DFT results

Calculations on rutile TiO2 (P42/mnm, #136) with MS1 yield an energy relative to the Pbcn structure of -6.47 meV/atom.